formula	symmetry	case	method	remark	result
MoTiHf2Si4	Pmmm	-	SCAN	-	mean density of states in a window of roughly ±0.2 eV centred on EF 0.511 states/eV per atom
CuLaO3	Pm-3m	Pm-3m starting model	r²SCAN+D4	-	mean density of states in a window of roughly ±0.2 eV centred on EF 0.220 states/eV per atom
VMoN2	P-3m1	-	GGA-PBEsol	-	mean density of states in a window of roughly ±0.2 eV centred on EF 0.468 states/eV per atom; average electron speed at the Fermi level 4.999 10⁵ m/s
CdNiGe2O4	Cm	on the lattice of CdSnGe2O4	rev-vdW-DF2	-	mean density of states in a window of roughly ±0.2 eV centred on EF 0.213 states/eV per atom; spin polarisation near the Fermi level 5.21 %; highest spin moment of any atom 1.371 Bohr magnetons
rhombohedral Bi	-	-	PW91	doubtful	mean density of states in a window of roughly ±0.2 eV centred on EF 0.072 states/eV per atom; Drude plasma frequency for light polarized along c 1.845 eV; bulk resistivity × MFP, directional mean 88.68 10⁻¹⁶ Ω m²; (ρλ)_c 115.0 10⁻¹⁶ Ω m²
Ir2CoNiAl4	P4/mmm	-	GGA-PBEsol	-	mean density of states in a window of roughly ±0.2 eV centred on EF 0.416 states/eV per atom; spin polarisation near the Fermi level 16.77 %; highest spin moment of any atom 0.392 Bohr magnetons
Ba2FeMoSe6	I4/m	at 6 GPa	GGA-PBEsol	doubtful	mean density of states in a window of roughly ±0.2 eV centred on EF 0.514 states/eV per atom; spin polarisation near the Fermi level -66.17 %; highest spin moment of any atom 2.358 Bohr magnetons
MoSnSe4	P-6m2	(0001) biaxial strain, ε = -3%	rev-vdW-DF2	-	mean density of states in a window of roughly ±0.2 eV centred on EF 0.424 states/eV per atom; average in-plane normal stress (+ tensile, − compressive) -1.907 GPa
SnCuO2	Imma	-	GGA-PBEsol	-	mean density of states in a window of roughly ±0.2 eV centred on EF 0.460 states/eV per atom; spin polarisation near the Fermi level 11.64 %; highest spin moment of any atom 0.174 Bohr magnetons
IrPt3Si4	Pm	-1% uniaxial strain along [001]	GGA-PBEsol	-	mean density of states in a window of roughly ±0.2 eV centred on EF 0.222 states/eV per atom; strain-induced change in total energy 1.105 meV per atom; uniaxial normal stress (compression negative) -2.249 GPa
ScBN2	P-6m2	-	vdW-DF-cx	-	mean density of states in a window of roughly ±0.2 eV centred on EF 0.423 states/eV per atom
Cu2CaBaO4	Amm2	external pressure of 8 GPa	PBEsol+D3(BJ)	-	mean density of states in a window of roughly ±0.2 eV centred on EF 0.187 states/eV per atom